Calculated properties

Within DFT-PBEsol, a two-dimensional structure of ScSbSe2Te is found to have a mean nearest-neighbour distance of 2.733 Å, a z_max − z_min of the atomic positions of 6.849 Å, a lattice parameter a of 3.984 Å, a length of lattice vector b of 6.991 Å and an average distance from the Sc site to its 6 nearest neighbors of 2.826 Å.